Computed values

r²SCAN + Boltzmann transport with a constant mean free path predicts that fluorite-type AuGa2 (r2SCAN lattice parameters and atomic positions) (remark: this method missed its lab check; the bands' parts of the mean Hall coefficient nearly cancel, so unequal scattering could change even its sign) has an ordinary weak-field Hall coefficient at 295 K (negative if electron-like) of 0.193 ×10⁻¹⁰ m³/C.

r²SCAN + Boltzmann transport with a constant relaxation time gives LiPt in P-6m2, hexagonal (r2SCAN lattice parameters and atomic positions) (remark: this method missed its lab check on Hall coefficients for a constant mean free path; the mean Hall coefficient's sign depends on the scattering that is assumed; so anisotropic that a polycrystal's value can lie far from the mean) an ordinary weak-field Hall coefficient at 295 K (negative if electron-like) (field along a) of -0.654 ×10⁻¹⁰ m³/C, an ordinary weak-field Hall coefficient at 295 K (negative if electron-like) (field along c) of 2.17 ×10⁻¹⁰ m³/C and an ordinary weak-field Hall coefficient at 295 K (negative if electron-like) (averaged over directions) of 0.288 ×10⁻¹⁰ m³/C.